Simulation summary

cubic GaAl₃N₄ (P4̄3m, cubic), -0.8% biaxial strain in the (001) plane; DFT (PBEsol); hole eff. mass (directional harmonic avg.): 0.943 mₑ; E(ε) − E(0): 1.196 meV atom⁻¹; avg. in-plane stress (+ = tension): -2.235 GPa
rutile-type zirconia, -2.4% biaxial strain in the (100) plane; DFT (PBE); E(ε) − E(0): 13.91 meV atom⁻¹; avg. in-plane stress (+ = tension): -6.912 GPa